DFT results

short-circuited TiN(111)/GaN(0001)/TiN(111) capacitor with a wurtzite film and N-terminated electrodes, 8 cation planes thick, rock-salt TiN strained to fit the film, abrupt single-domain model, at the interface that the polarization points toward | r2SCAN+rVV10 (remark: not checked against measurements; the electrode is strained by up to 6.6%; an electrode reconstructed) | density of atomic contacts across the interface between film-side Ga and electrode-side N: 11.4 per nm² | shortest contact distance between film Ga and electrode N atoms: 1.94 angstrom | average length of interfacial contacts between Ga atoms of the film and N atoms of the electrode: 1.94 angstrom | density of atomic contacts across the interface between film-side Ga and electrode-side Ti: 11.4 per nm² | shortest contact distance between film Ga and electrode Ti atoms: 3.35 angstrom | average length of interfacial contacts between Ga atoms of the film and Ti atoms of the electrode: 3.35 angstrom